According to r2SCAN ΔSCF on r2SCAN+rVV10 geometries, a C atom (in C12H10Co2O6; bonded to O, C and 2 Co) of reacted dicobalt hexacarbonyl tert-butylacetylene (rearranged) on bare (-111) surface of monoclinic HfO2 (adsorbed at an areal density of 0.76/nm²) (remark: not checked against measurements; other products may be lower; less sure, as electrons probably drifted into a level that the hole pulls down) has a core-level C 1s binding-energy shift (relative to C bonded to O and Co in gaseous CCTBA, a mean over 6 such atoms) of -1.38 eV and a final-state (screening) part of the C 1s shift (relative to C bonded to O and Co in gaseous CCTBA, a mean over 6 such atoms) of -1.73 eV.